Calculated properties

HSE06 hybrid DFT gives trigonal CaLaZnCu (No. 156) a cell volume per atom of 27 Å3/atom.
r2SCAN meta-GGA predicts that tetragonal Al₃BN₂P₂ (No. 115) (at 12 GPa) has a relative change in volume ΔV/V0 of -6.491 %.